bare NiSi(010), in the setting Pnma, whose b is the shortest axis, surface Ni atom (bonded to H and 4 Si, and to Si of the adsorbate; 0.1 Å above the adsorbate-free surface's top heavy atom) beside intact adsorbed SiH2(NHtBu)2, coverage 0.44 per nm² by PBEsol ΔSCF on r²SCAN+rVV10 geometries (remark: its lab check passed, but had no case like this; the thin slab distorts; the surface is metastable, as it has a lower form) → XPS chemical shift of Ni 2p3/2 from the substrate component -0.21 eV
α-cristobalite SiO₂(101) with OSiMe3 and OH coverages of 2.4 and 2.4 nm⁻², Ni atom (in C10H10Ni; bonded to 8 C) of reacted NiCp2 (turned into C11H13Ni (with CH3 from the slab, on Si)), coverage 0.61 per nm² by PBEsol ΔSCF on r²SCAN+rVV10 geometries (remark: not checked against measurements; one of several forms of this termination; other products may be lower; less sure for a transition metal in a compound) → Ni 2p3/2 chemical shift referenced to the nickel atom bonded to 4 C in the free Ni(CO)₄ molecule -3.37 eV
pristine nickel (111) substrate, surface Ni atom (bonded to 9 Ni, and to C and Co of the adsorbate; 0.1 Å above the adsorbate-free surface's top heavy atom) beside the adsorbed product of the step CoCp(CO)2 → Co(C5H5)(CO)* + CO*, coverage 1.20 per nm² by RPBE ΔSCF on r²SCAN+rVV10 geometries (remark: its lab check passed, but had no case like this; the product may have lower forms; about the mean of a spin-split line) → XPS chemical shift of Ni 2p3/2 from the substrate component 0.10 eV